Computed values

Formula; Case; Functional; Remark; Isotropic ¹⁷⁷Hf hyperfine coupling a [MHz]; Axial ¹⁷⁷Hf hyperfine coupling b (A∥ = a + 2b) [MHz]
baddeleyite-type HfO2; vacancy–sulfur complex (VO–SO), charge +1, spin 1/2, on the O site with 3 Hf at a mean 2.08 Å and the O site with 3 Hf at a mean 2.08 Å, about C1 symmetry, nucleus: Hf with 6 O at 2.03 to 2.28 Å and 1 S at 2.50 Å, 5.95 Å from the atom with the most spin; HSE; "hardly checked against measurements for such a metal; the orbital term is left out, and may be large; the isotropic part lacks core polarization"; 45.2; 2.56